Simulation summary

According to DFT (PBEsol), monoclinic Ge₂NiSi₂Zr (C2, No. 5) (lattice parameters set to TiNiGe₂Si₂ values) has an average nearest-neighbour interatomic distance of 2.535 Å and an avg. NN distance at the Zr site (14 neighbors) of 2.824 Å.
At the r2SCAN meta-GGA level, orthorhombic ordered Ge₀.₂₅Si₀.₇₅ (Pmc2₁, No. 26) (strained +2.25% in shear between [001] and [100]) shows an average nearest-neighbour interatomic distance of 2.358 Å, a shortest Ge–neighbor distance in the first coordination shell of 2.385 Å and a distance from germanium to the furthest atom in its first coordination sphere of 2.412 Å.
According to DFT (PBE), hexagonal CFKO₃Sr (P-6m2, No. 187) (biaxially strained by +3% in the (11-20) plane, cell otherwise fixed) has an average nearest-neighbour interatomic distance of 1.881 Å, a shortest C–neighbor distance in the first coordination shell of 1.304 Å and a distance from carbon to the furthest atom in its first coordination sphere of 1.308 Å.
According to r2SCAN meta-GGA, tetragonal Bi₂CaPb (P4/mmm, No. 123) (uniaxial strain ∥ [100]: +1%, transverse dimensions constant) has an average nearest-neighbour interatomic distance of 3.463 Å, a shortest Bi–neighbor distance in the first coordination shell of 3.463 Å and a distance from bismuth to the furthest atom in its first coordination sphere of 3.659 Å.
According to DFT (PBEsol), hexagonal Mn₆ScSi₃Sn₃ (P-6m2, No. 187) (biaxially strained by +2.4% in the (0001) plane, cell otherwise fixed) has an average nearest-neighbour interatomic distance of 2.594 Å, a shortest Mn–neighbor distance in the first coordination shell of 2.526 Å and a distance from manganese to the furthest atom in its first coordination sphere of 2.696 Å.
At the DFT (PBEsol) level, hexagonal Al₂CuIr (P6₃mc, No. 186) (uniaxial strain ∥ [1-100]: +2.4%, transverse dimensions constant) shows an average nearest-neighbour interatomic distance of 2.505 Å, a shortest Cu–neighbor distance in the first coordination shell of 2.568 Å and a distance from copper to the furthest atom in its first coordination sphere of 2.778 Å.
At the DFT (PBE) level, lonsdaleite (carbon) (P6₃/mmc, No. 194) (biaxially strained by -4.5% in the (10-10) plane, cell otherwise fixed) shows an average nearest-neighbour interatomic distance of 1.492 Å, a shortest C–neighbor distance in the first coordination shell of 1.492 Å and a distance from carbon to the furthest atom in its first coordination sphere of 1.526 Å.
According to DFT (PBE), orthorhombic HfNbO₈Ti₂ (Pmmm, No. 47) (biaxially strained by +2% in the (100) plane, cell otherwise fixed) has an average nearest-neighbour interatomic distance of 2.038 Å, a shortest Hf–neighbor distance in the first coordination shell of 2.064 Å and a distance from hafnium to the furthest atom in its first coordination sphere of 2.120 Å.
According to DFT (PBE), tetragonal Pt₂Ru₃ (I4/mmm, No. 139) (lattice parameters set to Pt₂Ni₃ values) has an average nearest-neighbour interatomic distance of 2.580 Å and an avg. NN distance at the Ru site (12 neighbors) of 2.617 Å.
At the PBE+D3(BJ) level, trigonal GeHfS₅Se₅Sn₃ (P3m1, No. 156) (lattice parameters set to HfZrSn₃S₅Se₅ values) shows an average nearest-neighbour interatomic distance of 2.615 Å and an avg. NN distance at the Ge site (6 neighbors) of 2.517 Å.
At the DFT (PBEsol) level, an isolated sheet of thallium gallium telluride (TlGaTe₂) (+1.5% in-plane uniaxial strain perpendicular to the shortest lattice vector) shows an average nearest-neighbour interatomic distance of 2.696 Å, an out-of-plane distance between the outermost atoms of 5.306 Å, a shortest Te–neighbor distance in the first coordination shell of 2.711 Å, a distance from tellurium to the furthest atom in its first coordination sphere of 2.857 Å and an in-plane lateral strain of -0.334 %.
According to DFT (PBE), cubic zirconia (ZrO₂) (Fm-3m, No. 225) (lattice parameters set to CeO₂ values) has an average nearest-neighbour interatomic distance of 2.366 Å and an avg. NN distance at the Zr site (8 neighbors) of 2.366 Å.
At the DFT (PBE) level, monoclinic NbO₈Ta₂Ti (C2/m, No. 12) (lattice parameters set to TiV₂NbO₈ values) shows an average nearest-neighbour interatomic distance of 1.961 Å and an avg. NN distance at the Ta site (6 neighbors) of 1.993 Å.
At the DFT (PBEsol) level, rhombohedral CrNaSe₂ (R-3m, No. 166) (lattice parameters set to NaCrS₂ values) shows an average nearest-neighbour interatomic distance of 2.528 Å and an avg. NN distance at the Se site (3 neighbors) of 2.451 Å.
According to DFT (PBEsol), a sheet of Re2S3Se has an average nearest-neighbour interatomic distance of 2.403 Å, an out-of-plane distance between the outermost atoms of 3.411 Å, a unit cell dimension a of 3.028 Å, a b-axis lattice constant of 5.707 Å and an avg. NN distance at the Re site (6 neighbors) of 2.433 Å.
At the DFT (PBE) level, trigonal C₂Nb₃V (P3m1, No. 156) (strained +1.2% in shear between [0001] and [11-20]) shows an average nearest-neighbour interatomic distance of 2.146 Å, a shortest V–neighbor distance in the first coordination shell of 2.072 Å and a distance from vanadium to the furthest atom in its first coordination sphere of 2.077 Å.
According to DFT (PBE), γ′-CFe₄ (biaxially strained by +3% in the (001) plane, cell otherwise fixed) has an average nearest-neighbour interatomic distance of 2.066 Å, a shortest Fe–neighbor distance in the first coordination shell of 1.880 Å and a distance from iron to the furthest atom in its first coordination sphere of 2.739 Å.
At the DFT (PBEsol) level, cubic germanium dioxide (GeO₂) (Pa-3, No. 205) (lattice parameters set to RuO₂ values) shows an average nearest-neighbour interatomic distance of 1.968 Å and an avg. NN distance at the Ge site (6 neighbors) of 1.968 Å.
At the PBE+D3(BJ) level, WSTe (Cm) (-2.4% uniaxial strain along [100], other dimensions held) shows an average nearest-neighbour interatomic distance of 2.498 Å, a shortest S–neighbor distance in the first coordination shell of 2.389 Å and a distance from sulfur to the furthest atom in its first coordination sphere of 2.440 Å.
At the DFT (PBE) level, orthorhombic NbO₄Ru (Cmmm, No. 65) (uniaxial strain ∥ [100]: +1.6%, transverse dimensions constant) shows an average nearest-neighbour interatomic distance of 2.027 Å, a shortest O–neighbor distance in the first coordination shell of 2.017 Å and a distance from oxygen to the furthest atom in its first coordination sphere of 2.049 Å.
According to r2SCAN meta-GGA, triclinic CdGe₂Mg₃N₈Si₂ (P1, No. 1) (lattice parameters set to Mg₃ZnGe₂Si₂N₈ values) has an average nearest-neighbour interatomic distance of 1.840 Å and an avg. NN distance at the Cd site (4 neighbors) of 2.196 Å.
At the DFT (PBE) level, K2AgCoF6 (Fm-3m) (+1% biaxial strain in the (001) plane) (remark: doubtful: the cells may differ in a second way, such as a distortion that only some of them made, so their differences needn't come from the stated change) shows an average nearest-neighbour interatomic distance of 2.204 Å, a shortest Ag–neighbor distance in the first coordination shell of 2.259 Å, a distance from silver to the furthest atom in its first coordination sphere of 2.377 Å and a strain perpendicular to the (001) plane of -0.855 %.
According to DFT (PBE), cubic rubidium hexachlorotitanate (Rb₂TiCl₆) (Fm-3m, No. 225) (lattice parameters set to Rb₂ZrCl₆ values) has an average nearest-neighbour interatomic distance of 2.665 Å and an avg. NN distance at the Ti site (6 neighbors) of 2.367 Å.
At the PBE+D3(BJ) level, hexagonal indium monotelluride (InTe) (P6₃/mmc, No. 194) (lattice parameters set to InSe values) shows an average nearest-neighbour interatomic distance of 2.724 Å and an avg. NN distance at the Te site (3 neighbors) of 2.770 Å.